DFT results

magnesium monoxide (MgO), (110) facet, thickness t = 6.0 Å | r2SCAN | ionization energy: 4.91 eV; vs measured: MgO (Fm-3m): ionisation energy 6.7 eV (MIES)
cubic disilver oxide, (111) facet, thickness t = 10.7 Å | LDA | mean distance to the nearest neighbour: 2.012 Å | distance between the film's outermost nuclei: 9.339 Å | shortest distance between two atoms: 1.987 Å
cubic RuTi (No. 221), (110) facet, thickness t = 6.4 Å | LDA | density of states within about 0.2 eV of the Fermi level: 0.730 states/eV per atom
monoclinic MnSnSbAsO<sub>8</sub> (No. 8) | PET-OMat-S (machine-learned potential) | shear modulus (Hill average): 33.21 GPa | Young's modulus (Hill average): 84.04 GPa | highest zone-centre vibration of the computed cell: 859.9 cm⁻¹ | energy of mixing from MnSnAs2O8 and MnSnSb2O8 in the C2/m structure: 11.21 meV/atom
rhombohedral PtCu (No. 166), (10-11) facet, thickness t = 6.9 Å | PBE (remark: doubtful: it includes the strain energy of another functional's geometry) | surface energy: 1.94 J/m2
cobalt monoaluminide (CoAl), film with its surfaces parallel to the (001) planes, film thickness ~12 Å, plane indexed on the ordered lattice | RPBE | work function: 4.13 eV
monoclinic InGa<sub>2</sub>Al<sub>3</sub>P<sub>6</sub> (No. 8) | PET-MAD-S 1.6 (machine-learned potential) | shear modulus (Hill average): 44.36 GPa | Young's modulus (Hill average): 111.5 GPa | highest zone-centre vibration of the computed cell: 425.8 cm⁻¹ | energy of mixing from GaAlP2 and InAlP2 in the R3m structure: -2.266 meV/atom | Poisson's ratio (Hill average): 0.257 | Vickers hardness (empirical estimate): 6.698 GPa
orthorhombic GeSiO<sub>4</sub> (No. 20), (110) facet, thickness t = 5.0 Å | r2SCAN | mean distance to the nearest neighbour: 1.652 Å | distance between the film's outermost nuclei: 2.354 Å | shortest distance between two atoms: 1.616 Å
Bi2ScAlO6 (I4/m) | PBEsol | density: 8.296 g/cm³ | mean distance to the nearest neighbour: 2.020 Å | lattice constant a: 5.467 Å | lattice constant c: 7.847 Å | mean distance from Bi to its 8 nearest neighbours: 2.587 Å
MgZnO2 (P3m1), (11-20) surface, 8.2 Å film | PBE | electron affinity: 3.67 eV
LaPt2GeSi (P4/nmm), (100) surface, 8.7 Å film | PBE | mean distance to the nearest neighbour: 2.597 Å | distance between the film's outermost nuclei: 6.813 Å | shortest distance between two atoms: 2.408 Å
monoclinic Pt<sub>3</sub>TeS<sub>3</sub>Se<sub>2</sub> (No. 8), Se<sub>S</sub><sup>0</sup> defect (site 2 of 3), calculated in a cell of 27 atoms | PBE (remark: doubtful) | density of states within about 0.4 eV of the Fermi level: 0.230 states/eV per atom
HfNiGe2 (Pmn21), (100) surface, 7.8 Å film | r2SCAN | density of states within about 0.2 eV of the Fermi level: 0.490 states/eV per atom
Ga3AlAs4 (Cm), neutral Ga vacancy (site 1 of 3), 32-atom cell | r2SCAN+D3(BJ) | computed widest gap near the Fermi level: 0.644 eV | computed gap between filled and empty levels: 0.000 eV; vs measured: Ga0.75Al0.25As (alloy, F-43m): band gap 1.81 eV (film, 300 K, direct, reflectivity)
trigonal Ga<sub>2</sub>SeS (No. 164), 2D slab, 3L | PBE+D3(BJ) | computed band gap: 1.58 eV
rhombohedral BiSbSeTe<sub>2</sub> (No. 160), 2D slab, 3L | PBE+D3(BJ) (remark: doubtful) | ionization energy: 4.75 eV
tetragonal K<sub>2</sub>TaNbO<sub>6</sub> (No. 123), Va<sub>O</sub><sup>0</sup> defect (next to 2 Nb), 40-atom supercell, elemental reference states | r2SCAN (remark: doubtful) | formation energy: 5.60 eV
orthorhombic ScNbSe<sub>2</sub>Te<sub>2</sub> (No. 31), 2D slab, number of layers: 1 | optB88-vdW | computed band gap: 0.00 eV
tetragonal GeSi<sub>5</sub>N<sub>8</sub> (No. 82), Va<sub>Si</sub><sup>0</sup> defect (site 2 of 2), calculated in a cell of 28 atoms | PBEsol | net spin moment of the cell: 4 μB | largest spin moment on one atom: 0.426 μB
cubic Mn<sub>4</sub>CoNi<sub>3</sub>Al<sub>4</sub>Si<sub>4</sub> (No. 215) | PBE | density: 6.172 g/cm³ | mean distance to the nearest neighbour: 2.434 Å | lattice constant a: 5.663 Å | mean distance from Co to its 8 nearest neighbours: 2.423 Å | mean distance from Ni to its 8 nearest neighbours: 2.462 Å
monoclinic Hf<sub>5</sub>ZrN<sub>6</sub> (No. 10) | RPBE | density of states within about 0.4 eV of the Fermi level: 0.287 states/eV per atom
InGaAlAs3 (Imm2), (010) surface, 4.2 Å film | HSE06@PBE | electron affinity: 3.60 eV
trigonal Mg<sub>3</sub>CdZn<sub>2</sub>O<sub>6</sub> (No. 156), Fe<sub>Zn</sub> defect (site 1 of 2), 1 in every 6 substituted | PBE (remark: doubtful: the moment doesn't fit the electron count, so bands are partly filled on this k-mesh) | net spin moment of the cell: 4.18 μB | largest spin moment on one atom: 3.399 μB
WGeSi, film with its surfaces parallel to the (100) planes, ca. 8 Å thick, outermost germanium exchanged for tin | PBE | density of states within about 0.2 eV of the Fermi level: 0.546 states/eV per atom